First-principles data

Compound & Symmetry & System & Theory & Remark & Result \\
\hline
HfCu$_{2}$P$_{2}$ & P$\bar{3}$m1, No. 164 & crystal structure from r2SCAN & HSE06 + Boltzmann transport with a constant mean free path & the same calculation in r2SCAN missed its lab check; the mean Hall coefficient's sign depends on the scattering that is assumed & initial slope dρ_H/dB of the ordinary Hall resistivity for B ∥ a at 295 K (negative if electron-like) -11.7 ×10⁻¹⁰ m³/C; ordinary Hall coefficient R$_{0}$ in the low-field limit (T = 295 K, H ∥ c, negative for electrons) 11.6 ×10⁻¹⁰ m³/C; direction-averaged ordinary low-field Hall coefficient R$_{H}$ at 295 K (negative for electrons) -3.93 ×10⁻¹⁰ m³/C \\
Ni2TiIn & Fm-3m & r2SCAN structure & HSE06 + Boltzmann transport with a constant relaxation time & the same calculation in r2SCAN missed its lab check on Hall coefficients for a constant mean free path; the lattice has imaginary phonons at 295 K in one or more functionals; the mean Hall coefficient's sign depends on the scattering that is assumed & low-field ordinary Hall constant at 295 K (positive if hole-like) 1.09 ×10⁻¹⁰ m³/C \\
LaCuSn & P63/mmc & r2SCAN structure & HSE06 + Boltzmann transport with a constant mean free path & the same calculation in r2SCAN missed its lab check; the mean Hall coefficient's sign depends on the scattering that is assumed; so anisotropic that a polycrystal's value can lie far from the mean & initial slope dρ_H/dB of the ordinary Hall resistivity for B ∥ a at 295 K (negative if electron-like) -7.04 ×10⁻¹⁰ m³/C; ordinary Hall coefficient R$_{0}$ in the low-field limit (T = 295 K, H ∥ c, negative for electrons) -2.33 ×10⁻¹⁰ m³/C; direction-averaged ordinary low-field Hall coefficient R$_{H}$ at 295 K (negative for electrons) -5.47 ×10⁻¹⁰ m³/C \\
ScAg2 & I4/mmm & r2SCAN structure & PBEsol + Boltzmann transport with a constant relaxation time & the same calculation in r2SCAN missed its lab check on Hall coefficients for a constant mean free path; the mean Hall coefficient's sign depends on the scattering that is assumed & initial slope dρ_H/dB of the ordinary Hall resistivity for B ∥ a at 295 K (negative if electron-like) -2.99 ×10⁻¹⁰ m³/C; ordinary Hall coefficient R$_{0}$ in the low-field limit (T = 295 K, H ∥ c, negative for electrons) 1.23 ×10⁻¹⁰ m³/C; direction-averaged ordinary low-field Hall coefficient R$_{H}$ at 295 K (negative for electrons) -1.58 ×10⁻¹⁰ m³/C \\
TaNi$_{2}$TeSe & Pnma, No. 62 & r²SCAN geometry, b < a < c setting & PBEsol + Boltzmann transport with a constant mean free path & the same calculation in r2SCAN missed its lab check; without dispersion, so weakly bound layers or chains may lie too far apart; a component's sign depends on the scattering that is assumed; so anisotropic that a polycrystal's value can lie far from the mean; numerically unsure, as it hardly conducts in one direction & initial slope dρ_H/dB of the ordinary Hall resistivity for B ∥ a at 295 K (negative if electron-like) 4.67 ×10⁻¹⁰ m³/C; ordinary R$_{H}$ (B ∥ b, B → 0, 295 K) 0.746 ×10⁻¹⁰ m³/C; ordinary Hall coefficient R$_{0}$ in the low-field limit (T = 295 K, H ∥ c, negative for electrons) 5.42 ×10⁻¹⁰ m³/C; direction-averaged ordinary low-field Hall coefficient R$_{H}$ at 295 K (negative for electrons) 3.61 ×10⁻¹⁰ m³/C \\
CaBe2Ge2-type SrPt$_{2}$As$_{2}$ & - & crystal structure from r2SCAN & r²SCAN + Boltzmann transport with a constant mean free path & this method missed its lab check; so anisotropic that a polycrystal's value can lie far from the mean & initial slope dρ_H/dB of the ordinary Hall resistivity for B ∥ a at 295 K (negative if electron-like) 4.28 ×10⁻¹⁰ m³/C; ordinary Hall coefficient R$_{0}$ in the low-field limit (T = 295 K, H ∥ c, negative for electrons) -1.78 ×10⁻¹⁰ m³/C; direction-averaged ordinary low-field Hall coefficient R$_{H}$ at 295 K (negative for electrons) 2.26 ×10⁻¹⁰ m³/C \\
ThSi2-type YSi$_{2}$ & - & crystal structure from r2SCAN & LAK + Boltzmann transport with a constant mean free path & the same calculation in r2SCAN missed its lab check & initial slope dρ_H/dB of the ordinary Hall resistivity for B ∥ a at 295 K (negative if electron-like) 0.400 ×10⁻¹⁰ m³/C; ordinary Hall coefficient R$_{0}$ in the low-field limit (T = 295 K, H ∥ c, negative for electrons) -4.10 ×10⁻¹⁰ m³/C; direction-averaged ordinary low-field Hall coefficient R$_{H}$ at 295 K (negative for electrons) -1.10 ×10⁻¹⁰ m³/C \\
RhSn4 & I41/acd & r2SCAN structure & PBEsol + Boltzmann transport with a constant mean free path & the same calculation in r2SCAN missed its lab check; a component's sign depends on the scattering that is assumed & initial slope dρ_H/dB of the ordinary Hall resistivity for B ∥ a at 295 K (negative if electron-like) 2.74 ×10⁻¹⁰ m³/C; ordinary Hall coefficient R$_{0}$ in the low-field limit (T = 295 K, H ∥ c, negative for electrons) 0.112 ×10⁻¹⁰ m³/C; direction-averaged ordinary low-field Hall coefficient R$_{H}$ at 295 K (negative for electrons) 1.86 ×10⁻¹⁰ m³/C \\
SrPt$_{2}$Cd$_{4}$ & P4$_{2}$/mnm, No. 136 & crystal structure from r2SCAN & r²SCAN + Boltzmann transport with a constant mean free path & this method missed its lab check; a component's sign depends on the scattering that is assumed; the bands' parts of the mean Hall coefficient nearly cancel, so unequal scattering could change even its sign & initial slope dρ_H/dB of the ordinary Hall resistivity for B ∥ a at 295 K (negative if electron-like) 0.571 ×10⁻¹⁰ m³/C; ordinary Hall coefficient R$_{0}$ in the low-field limit (T = 295 K, H ∥ c, negative for electrons) -0.163 ×10⁻¹⁰ m³/C; direction-averaged ordinary low-field Hall coefficient R$_{H}$ at 295 K (negative for electrons) 0.326 ×10⁻¹⁰ m³/C \\
SrZn5 & P6/mmm & r2SCAN structure & r²SCAN + Boltzmann transport with a constant relaxation time & this method missed its lab check on Hall coefficients for a constant mean free path & initial slope dρ_H/dB of the ordinary Hall resistivity for B ∥ a at 295 K (negative if electron-like) 0.302 ×10⁻¹⁰ m³/C; ordinary Hall coefficient R$_{0}$ in the low-field limit (T = 295 K, H ∥ c, negative for electrons) 1.02 ×10⁻¹⁰ m³/C; direction-averaged ordinary low-field Hall coefficient R$_{H}$ at 295 K (negative for electrons) 0.541 ×10⁻¹⁰ m³/C \\
ScFeB$_{4}$ & Pbam, No. 55 & at the r2SCAN equilibrium geometry, lattice constants ordered c < a < b & PBEsol + Boltzmann transport with a constant relaxation time & the same calculation in r2SCAN missed its lab check on Hall coefficients for a constant mean free path; a component's sign depends on the scattering that is assumed & initial slope dρ_H/dB of the ordinary Hall resistivity for B ∥ a at 295 K (negative if electron-like) -2.71 ×10⁻¹⁰ m³/C; ordinary R$_{H}$ (B ∥ b, B → 0, 295 K) -0.542 ×10⁻¹⁰ m³/C; ordinary Hall coefficient R$_{0}$ in the low-field limit (T = 295 K, H ∥ c, negative for electrons) -10.4 ×10⁻¹⁰ m³/C; direction-averaged ordinary low-field Hall coefficient R$_{H}$ at 295 K (negative for electrons) -4.56 ×10⁻¹⁰ m³/C \\
Mg$_{2}$Ir$_{5}$B$_{2}$As & P4/mbm, No. 127 & crystal structure from r2SCAN & r²SCAN + Boltzmann transport with a constant relaxation time & this method missed its lab check on Hall coefficients for a constant mean free path; may not be converged; so anisotropic that a polycrystal's value can lie far from the mean & initial slope dρ_H/dB of the ordinary Hall resistivity for B ∥ a at 295 K (negative if electron-like) 0.996 ×10⁻¹⁰ m³/C; ordinary Hall coefficient R$_{0}$ in the low-field limit (T = 295 K, H ∥ c, negative for electrons) -5.78 ×10⁻¹⁰ m³/C; direction-averaged ordinary low-field Hall coefficient R$_{H}$ at 295 K (negative for electrons) -1.26 ×10⁻¹⁰ m³/C \\
orthorhombic RhSi & - & r²SCAN geometry, b < a < c setting & PBEsol + Boltzmann transport with a constant relaxation time & the same calculation in r2SCAN missed its lab check on Hall coefficients for a constant mean free path; the mean Hall coefficient's sign depends on the scattering that is assumed; so anisotropic that a polycrystal's value can lie far from the mean & initial slope dρ_H/dB of the ordinary Hall resistivity for B ∥ a at 295 K (negative if electron-like) 3.38 ×10⁻¹⁰ m³/C; ordinary R$_{H}$ (B ∥ b, B → 0, 295 K) -1.68 ×10⁻¹⁰ m³/C; ordinary Hall coefficient R$_{0}$ in the low-field limit (T = 295 K, H ∥ c, negative for electrons) 4.00 ×10⁻¹⁰ m³/C; direction-averaged ordinary low-field Hall coefficient R$_{H}$ at 295 K (negative for electrons) 1.90 ×10⁻¹⁰ m³/C \\
LaRh6Ge4 & P-6m2 & r2SCAN structure & r²SCAN with spin–orbit coupling + Boltzmann transport with a constant relaxation time & the same calculation in r2SCAN missed its lab check on Hall coefficients for a constant mean free path & initial slope dρ_H/dB of the ordinary Hall resistivity for B ∥ a at 295 K (negative if electron-like) 3.89 ×10⁻¹⁰ m³/C; ordinary Hall coefficient R$_{0}$ in the low-field limit (T = 295 K, H ∥ c, negative for electrons) -12.5 ×10⁻¹⁰ m³/C; direction-averaged ordinary low-field Hall coefficient R$_{H}$ at 295 K (negative for electrons) -1.56 ×10⁻¹⁰ m³/C \\
AgAuCd2 & Fm-3m & r2SCAN structure & PBEsol + Boltzmann transport with a constant relaxation time & the same calculation in r2SCAN missed its lab check on Hall coefficients for a constant mean free path; the lattice has imaginary phonons at 295 K in one or more functionals & low-field ordinary Hall constant at 295 K (positive if hole-like) 0.317 ×10⁻¹⁰ m³/C \\
W2OsB2 & Pnnm & r2SCAN structure, axes c < a < b & r²SCAN with spin–orbit coupling + Boltzmann transport with a constant relaxation time & the same calculation in r2SCAN missed its lab check on Hall coefficients for a constant mean free path; the mean Hall coefficient's sign depends on the scattering that is assumed & initial slope dρ_H/dB of the ordinary Hall resistivity for B ∥ a at 295 K (negative if electron-like) -1.73 ×10⁻¹⁰ m³/C; ordinary R$_{H}$ (B ∥ b, B → 0, 295 K) -1.87 ×10⁻¹⁰ m³/C; ordinary Hall coefficient R$_{0}$ in the low-field limit (T = 295 K, H ∥ c, negative for electrons) 1.36 ×10⁻¹⁰ m³/C; direction-averaged ordinary low-field Hall coefficient R$_{H}$ at 295 K (negative for electrons) -0.747 ×10⁻¹⁰ m³/C \\